First-principles data

crystal; symmetry; system; functional; total spin moment per cell [μB]; largest atomic spin magnetic moment [μB]
CrNbCN; P4/mmm; neutral Cr-on-Nb antisite defect, 32-atom cell; HSEsol; 2.798; 2.684